According to r2SCAN+D3(BJ), BClSe (Amm2, No. 38) (-1% axial strain in the [010] direction) (remark: without LO-TO splitting) has a maximum zone-center phonon frequency (no LO-TO splitting) of 989 1/cm.
At the vdW-DF2 level, ordered Sr0.25Ca0.75S (P4/mmm, No. 123) (+0.75% axial strain in the [110] direction) shows a V/N of 26.0 Å³/atom.